Within HSE06 on r2SCAN geometries, an O atom (bonded to 2 Ga and 1 Zn at 1.85 to 1.96 Å) in amorphous InGaZnO_x (In/Ga/Zn molar ratio 1/3/2) (non-defective cell, melt-quench realization 6) (remark: such values missed their lab check; a learned potential made the glass; the sign means little, as η is near 1) is found to have a ¹⁷O quadrupolar coupling constant C_Q of -4.55 MHz. Within rev-vdW-DF2, the band of the antisymmetric N-C stretch of CH3 bonded to N (mixed with the rock of CH3 bonded to N; the higher in wavenumber of 2 such; one mode per cell) at the reacting site before the step NMe2* + H* → HNMe2 (earlier: HNMe2 dissociates at a bond to H) on bare Rh(111) (1.0 nm² cell) is found to have a mean internuclear distance r of the bonds taking part in the stretch of 1.471 Å. Within HSE, Ge on Al's site next to a vacancy of Al in wurtzite AlN (P63mc) (charge +1, spin 3/2, about Cs symmetry, nucleus: Al with 4 N at 1.87 to 1.89 Å, 1.88 Å from the atom with the most spin, mean of 2 alike) (remark: the sign means little, as η is near 1) is found to have an aluminum-27 nuclear quadrupole coupling eQV_zz/h of -2.89 MHz and a η_Q of 0.93. Within HSE06 on r2SCAN geometries, an In atom (bonded to 5 O at 2.05 to 2.26 Å) in amorphous InGaZnO_x (In/Ga/Zn molar ratio 2/3/1) (non-defective cell, melt-quench realization 6) (remark: such values missed their lab check, which had only other elements; a learned potential made the glass; the sign means little, as η is near 1) is found to have a ¹¹⁵In quadrupolar coupling constant C_Q of 171 MHz. Ge dangling bond back-bonded to two Ge and one O near the Al2O3/Ge(001) interface (0.3 Å into the Ge from interface 2, the lower (001) face of Ge against Al2O3, total charge 0, reaction: Ge-H → bare Ge + H on a nearby anion) was studied in RPBE (remark: one path at one site in one model; not checked against measurements), where its barrier for the forward reaction equals 0.41 eV. the gas-phase ligand exchange PtH2(MeCp)(CH3) + SiH4 → PtH3(MeCp) + SiH3CH3 was studied in ωB97X-D3(BJ), where its Pt-H bond length in the first product (bond formed by the reaction) equals 1.55 Å, its BO_Mayer(Pt–H) of the new bond in product 1 equals 0.88, its Hirshfeld charge q(Pt) in the first product equals 0.25 e, its newly formed Si–C bond distance in product 2 equals 1.87 Å, its Mayer bond order of the new Si-C bond in the second product equals 1.10 and its Hirshfeld charge at the Si center of the second product equals 0.31 e. a single Ni atom adsorbed on a free-standing 2H-MoS2 monolayer at +2% biaxial strain was studied in rev-vdW-DF2 (remark: not checked against measurements), where its E^f[D^0] with fcc Ni as the Ni reservoir equals 1.37 eV. The ligand transfer O* + SiF4 → O-SiF3* + F*, which hands F to a top Zn atom (originally bonded to 3 O) on pristine wurtzite ZnO(10-10) (simulation cell with a 1.34 nm² cross-section parallel to the surface) was studied in rev-vdW-DF2//r2SCAN+rVV10 (remark: not checked against measurements; a higher saddle may lie on the way; the saddle covers only a later part of the step), where its E_a from the adsorbed state equals 0.42 eV and its transition-state energy relative to the separated reactants equals -1.09 eV. An O atom (bonded to 3 In and 1 Zn; 3.35 Å from the defect) at interstitial H (charge +1; as a hydroxyl; nearest metals In at 2.3 Å, In at 2.5 Å, In at 2.6 Å, Zn at 2.7 Å and In at 2.8 Å) in amorphous InGaZnO_x (In/Ga/Zn molar ratio 3/2/1) was studied in r²SCAN (remark: not checked against measurements; a learned potential made the glass; without the cell's charged background, about 0.2 eV higher per unit of positive charge; with the core hole its sign may differ), where its O 1s binding energy shift in the initial-state approximation, relative to the O mean in the pristine film equals 0.37 eV and its O 1s binding energy shift in the initial-state approximation, relative to the same atom without the defect equals 0.04 eV. A surface Si atom (bonded to 3 N, and to O of the adsorbate; 0.2 Å below the adsorbate-free surface's top heavy atom) beside intact adsorbed HCOOH on clean β-Si3N4(0001) surface (coverage = 0.67/nm2) was studied in r2SCAN ΔSCF on r2SCAN+rVV10 geometries (remark: its lab check passed, but had no case like this; the surface is metastable, as it has a lower form; at best metastable, as a reacted form is lower), where its BE(Si 2p3/2) relative to E_vac of the surface prior to adsorption (single-line experimental calibration) equals 106.60 eV, its Si 2p3/2 chemical shift referenced to the substrate's own Si 2p3/2 line equals -0.21 eV, its initial-state contribution to the substrate-referenced silicon 2p3/2 binding-energy shift equals -0.41 eV and its final-state contribution to the Si 2p3/2 core-level shift relative to the substrate peak equals 0.20 eV. wurtzite GaN alloyed with Zn and Hf at 8.33% and 8.33% of the cation sites, respectively ((0001) thin film, in-plane biaxial strain -2%, one Ga40Zn4Hf4N48 quasirandom supercell, homogeneous ferroelectric switching along the path through the planar h-BN-like configuration) was studied in GGA-PBEsol (remark: the same calculation in r2SCAN+rVV10 missed its lab check; real films switch at far lower fields), where its intrinsic E_c from the steepest slope of the path (forward) equals 42.6 MV/cm and its backward-switching intrinsic E_c, from the steepest gradient of the energy–polarization path equals 41.5 MV/cm. Within ωB97M-V/SMD//B3LYP-D4, Si–O bond cleavage in Si(OH)F2-OSiH3 (a cluster model of SiO2) by F⁻ in aqueous solution (associative attack at 1 molar etchant, with 4 more water molecules included explicitly) (remark: this method missed its lab check) is found to have a ΔG(separated reactants → adduct Int4) at 25 °C of 24.2 kJ mol⁻¹, a Gibbs energy change from the separated reactants to the fifth transition state (Si–O bond rupture) at 25 °C of 24.8 kJ mol⁻¹ and a product-complex free energy at 25 °C, referenced to the free reactants of -10.1 kJ mol⁻¹. Mg at the Al position adjacent to N at the O position in α-aluminum(III) oxide (charge +1, spin 1/2, about C1 symmetry, nucleus: O with 4 Al at 1.84 to 2.01 Å, 2.59 Å from the atom with the most spin) was studied in DD-PBE0 on HSE06 geometries, where its ¹⁷O A_iso equals -12.2 MHz, its uniaxial hyperfine constant b of the oxygen-17 nucleus (A∥ = a + 2b) equals -6.40 MHz, its C_Q(¹⁷O) equals 2.31 MHz and its Voronoi spin population of the atom equals 0.034 electrons. a CaTiO3–CaZrO3 perovskite superlattice with (001) orientation (repeat unit of 1 then 1 cation layers, unstressed, symmetry P21, pseudocubic cell with b ≥ a) was studied in PBEsol on r2SCAN+rVV10 geometries (remark: not checked against measurements), where its average BEC of Ca along a equals 2.39 e, its site-averaged b-axis Born effective charge of calcium equals 2.46 e, its ⟨Z*_cc⟩ of Ca equals 2.43 e, its average BEC of Ti along a equals 6.10 e, its site-averaged b-axis Born effective charge of titanium equals 6.04 e and its ⟨Z*_cc⟩ of Ti equals 5.94 e. Within PBEsol ΔSCF on r2SCAN+rVV10 geometries, a P atom (bonded to 3 Co of the surface) of reacted PCl3 (split into P (on Co) and 3 × Cl (on Co)) on pristine cobalt (0001) substrate (coverage = 1.19/nm2) (remark: its lab check passed, but had no case like this; other products may be lower) is found to have a P 2p3/2 core-level binding energy relative to E_F (calibrated against one experimental peak) of 128.19 eV. Within harmonic transition-state theory on RPBE//rev-vdW-DF2, SiH4(ads) → SiH3(ads) + H(ads) over Cl-precovered (8.2 per nm²) Ru/Si-terminated RuSi(110) of the CsCl type (0.97 nm² of surface per periodic cell) (remark: the surface itself rearranges; the layer has a lower arrangement that the search missed; the layer rearranges into a higher form than its reference, and a lower one may exist; the search may have missed a lower arrangement of the layer; the reactant is unbound in this method, so this means little) is found to have a log10 of the forward rate coefficient in s⁻¹ at 200 °C of 9.0, a log10 of the forward rate coefficient in s⁻¹ at 300 °C of 9.7 and a log10 of the forward rate coefficient in s⁻¹ at 400 °C of 10.2. Within PBEsol on HSE06 geometries, Be on Ga's site next to Fe on Ga's site in wurtzite GaN (P63mc) (charge -1, spin 5/2, about C1 symmetry, nucleus: Ga with 4 N at 1.94 to 1.96 Å, 3.21 Å from the atom with the most spin, mean of 2 alike) (remark: the isotropic part lacks core polarization) is found to have an isotropic hyperfine parameter a(⁶⁹Ga) of 9.58 MHz and a ⁶⁹Ga anisotropic hyperfine parameter b (A∥ = a + 2b) of 1.07 MHz. Within r2SCAN + T-matrix, P at an interstitial site in zinc-blende GeSi (ordered approximant, net defect charge -1 e) (remark: not checked against measurements; the real, disordered material conducts heat much less well) is found to have a minimum resonant phonon-scattering frequency, sharp or broad, from the phase shifts δ(ω) of 1.3 THz. Within HSE, a Cr substitutional in carbon (Fd-3m) (charge 0, spin 1, about Td symmetry, nucleus: C with 4 C at 1.54 to 1.55 Å, 4.38 Å from the atom with the most spin, mean of 12 alike) is found to have a smallest-magnitude principal value of the ¹³C hyperfine tensor of 0.03 MHz, a ¹³C hyperfine tensor eigenvalue with the second-largest absolute value of 0.06 MHz, an A(¹³C) principal value (largest in magnitude) of 0.71 MHz and a core spin-polarisation contribution to the ¹³C Fermi contact term of -0.01 MHz. the aqueous complexation [CeF4(H2O)3]⁻ + F⁻ = [CeF5]²⁻ + 3 H2O was studied in LC-ωPBE-D3(BJ)/SMD//B3LYP-D4 with no outer waters (remark: the same calculation in ωB97M-V/SMD missed its lab check; the method's mean absolute error on like measurements is 10.4 log units), where its log K for binding at 25 °C equals 13.0. Within harmonic transition-state theory on r2SCAN+rVV10//rev-vdW-DF2, CH3CH2I(ads) → CH3CHI(ads) + H(ads) on Mo(110) at a Cl precoverage of 8.9 nm⁻² (1.12 nm² of surface per periodic cell) (remark: the same calculation in rev-vdW-DF2 missed its lab check on clean surfaces' barriers; the layer rearranges into a higher form than its reference, and a lower one may exist) is found to have a log10 of the forward rate coefficient in s⁻¹ at 200 °C of -6.1, a log10 of the forward rate coefficient in s⁻¹ at 300 °C of -2.9, a log10 of the forward rate coefficient in s⁻¹ at 400 °C of -0.7, a lg(k_rev/s⁻¹) at 300 °C, site-normalised, unit coverages of 8.6 and a decadic logarithm of the reactive sticking coefficient at 300 °C in the absence of blocking by the layer of -16.2. Within GGA-PBEsol, B diffusion along the Ir(111)/Ti-terminated TiN(111) coincidence interface (coincidence-site match of 16:13 surface cells, θ = 13.9°, TiN strain 0.8%, 0.8%) (remark: the same calculation in r2SCAN missed its lab check; an idealized interface) is found to have an energy of the segregated solute minus that at its most stable site in bulk Ir of -0.95 eV. The 18 In atoms in amorphous indium-zinc oxide (1:3 In:Zn) (non-defective cell, melt-quench realization 6) was studied in r²SCAN (remark: not checked against measurements; a learned potential made the glass), where its standard deviation of per-atom In 1s binding-energy shifts in the initial-state approximation equals 0.15 eV, its minimum initial-state ΔBE(In 1s) referenced to the average BE equals -0.37 eV and its highest In 1s binding energy shift from the atoms' average in the initial-state approximation equals 0.21 eV. The recoil ejection of Cl from the surface of clean Al(110) surface after addition of 6.7 Cl/nm² (single trajectory, topmost Cl bonded to 1 surface Al atom and given 4.793 eV of kinetic energy along the outward normal, 0.90 nm² supercell, T = 0 K) was studied in r2SCAN molecular dynamics, where its ΔE_pot at 10.3 fs equals 0.73 eV, its ΔE_pot at 22.6 fs equals 1.65 eV, its ΔE_pot at 37.05 fs equals 2.38 eV, its ΔE_pot at 51.19 fs equals 2.91 eV, its ΔE_pot at 71.23 fs equals 3.46 eV and its ΔE_pot at 94.31 fs equals 3.85 eV.